First-principles data

compound & symmetry & case & method & remark & result & measured \\
\hline
SiO2 & C2221 & +4.5% uniaxial strain along [001], other dimensions held & r²SCAN+D3(BJ) & - & isotropically averaged refractive index n(λ → ∞) 1.463 & unstrained SiO2 (quartz, P3121): refractive index 1.544 (optical frequencies) \\
Nb2IrPt5 & I4/mmm & - & DFT (r2SCAN) & - & lattice constant a 5.567 Å; c 8.017 Å; calculated density 18.09 g/cm3; mean nearest-neighbor separation 2.784 Å; minimum first-shell distance around Ir 2.784 Å; longest Ir–X distance (X = first-shell neighbor) 2.809 Å & - \\
monoclinic ordered Rb$_{0.2}$Cs$_{0.8}$F & C2/m & - & hybrid DFT (HSE06) & - & conduction-band effective mass 0.43 mₑ & - \\
Ba2LaNbO6 & I4/m & -0.8% uniaxial strain along [100] & r²SCAN+rVV10 & - & elastic strain energy 0.421 meV atom⁻¹; σ$_{uniaxial}$ (tensile > 0) -1.048 GPa & - \\
NbPt & Amm2 & -0.5% uniaxial strain along [001] & SCAN+rVV10 & - & atomic volume 16.1 A^3/atom & - \\
tetragonal ZrScTe & P4/nmm & - & mBEEF & - & E$_f$ -0.82 eV/atom & - \\
orthorhombic Al$_2$YN$_3$ & Cmc2$_1$ & - & DFT-PBEsol & without LO-TO splitting & maximum zone-center phonon frequency (no LO-TO splitting) 737 cm^-1 & - \\
Cd3HgMn2Te6 & P3m1 & on the lattice of Cd3HgZn2Te6 & DFT (r2SCAN) & without LO-TO splitting & maximum zone-center phonon frequency (no LO-TO splitting) 206 cm^-1 & - \\
BaSb2O6 & P4/mmm & - & TM & - & E$_f$ -1.88 eV/atom & - \\
tetragonal AlIr$_2$Mo & P4/mmm & - & DFT (r2SCAN) & - & atomic volume 14.1 A^3/atom & - \\
tetragonal B$_2$AsSb & P$\bar{4}$m2 & -1.5% uniaxial strain parallel to [001] & PBEsol+D3 & - & calculated band gap 0.75 eV & - \\
orthorhombic ordered Cs$_{0.25}$K$_{0.75}$Cl & Cmmm & under biaxial strain of +4.5% in the (010) plane & hybrid DFT (HSE06) & - & atomic volume 37.6 A^3/atom & - \\
tetragonal Al$_3$Pt$_2$Ru$_2$Ti & P4mm & - & MACE-MPA-0 (machine-learned potential) & - & lowest zone-center optical phonon frequency (negative if imaginary) 62.50 cm^-1 & - \\
Nb5Ag & Cmmm & on the lattice of Nb5Cu & DFT (r2SCAN) & - & electronic DOS in a window of about ±0.2 eV centered on the Fermi energy 0.893 states/eV per atom & - \\
Ta4C3O & Pm-3m & - & DFT-PBEsol & - & calculated band gap 0.00 eV & - \\
tetragonal CdCa$_2$Sr & P4mm & - & DFT-PBEsol & - & K$_0$ 21 GPa & - \\
triclinic GaInZnTe$_3$S & P1 & - & hybrid DFT (HSE06) & - & E$_f$ -0.56 eV/atom & - \\
Ni5Au & P4/mmm & - & BEEF-vdW & - & lowest zone-center optical phonon frequency (negative if imaginary) 70.78 cm^-1 & - \\
Zn2SnPbSb4 & I-4 & at 6 GPa & DFT (r2SCAN) & without LO-TO splitting & maximum zone-center phonon frequency (no LO-TO splitting) 239 cm^-1 & - \\
rhombohedral Zn$_5$Mg$_2$STe$_6$ & R3m & - & DFT-PBEsol & - & directionally averaged hole effective mass (harmonic mean) 0.283 mₑ & - \\
trigonal Fe$_2$YS$_3$ & P$\bar{3}$m1 & - & DFT-PBEsol & not the ground state & total magnetic moment per atom 1.16 μ_B/atom & - \\
trigonal PbRaSO$_6$ & P312 & - & r²SCAN+rVV10 & - & calculated lowest direct bandgap 1.907 eV & - \\
epsilon-SnCu$_3$ & Pmmn & applied [010]–[100] shear of +3% & DFT (r2SCAN) & doubtful: two programs disagree under PBEsol & longest Cu–X distance (X = first-shell neighbor) 2.961 Å & - \\
orthorhombic Hg$_2$Cd$_2$SeTe$_3$ & Pmm2 & - & DFT-PBEsol & - & K$_0$ 44 GPa & - \\